crystal  symmetry  case  functional  remark  computed VBM–CBM gap [eV]  experiment
AlGa2InP4(010) slab  Cm  5.9 Å thick film  PBE+D3(BJ)  -  0.62  -
CsCl  Pm-3m  (110) surface, 14.0 Å film  HSE06@PBE  -  5.73  bulk CsCl (Pm-3m): band gap = 8.2 eV
Ba2Ge4Ni5(100) slab  C2/m  16.2 Å thick film  PBEsol  -  0.00  -
ordered Sc0.8Ga0.2N  C2/m  -  PBEsol  -  0.26  -
calcium carbide-II  C2/c  -  HSE06  -  3.27  -
NaTh3(111) slab  Pm-3m  5.7 Å thick film  r²SCAN+SOC  -  0.00  -
ilmenite NiTiO3  R-3  (0001) surface, 9.2 Å film  HSE03  -  3.39  -
TaW(010) slab  Cmmm  18.5 Å thick film  WC  -  0.00  -
Cu3RhCo2Al6  Cmmm  -  PBEsol  -  0.00  -
1T-tin disulfide  -  2D slab, 1L nanosheet  PBE0@PBE  -  3.10  SnS2 (P-3m1): band gap = 2.27 eV (monolayer)
AlScO3  C2/m  -  BLYP  -  4.04  -
Ga6SeS5  Cm  sheet, 2 layers  PBE0@PBE  -  3.39  -
perovskite rubidium manganese fluoride  Pm-3m  -  HSE06  not the ground state  4.22  -
AgCl2Li(110) slab  P4/mmm  10.7 Å thick film  PBE  -  1.48  -
AlBiNi2  Pmn21  -  LDA  -  0.00  -
Rb2SnI6  Fm-3m  -  r²SCANh  -  0.67  -